crystal & symmetry & theory & rigidity modulus [GPa] & Young's modulus [GPa] \\
\hline
HfNbNi6 & P-6m2 & r2SCAN & 89 & 234 \\
Fe5Al4 & #139 & r2SCAN & 62 & 161 \\